Formula	Functional	Relative energy (starting structure = 0) [eV]
Si: silicon with 1 Au, 2 C and 2 H added, and 2 Si removed, structure 0abe3f	PBEsol	-3.30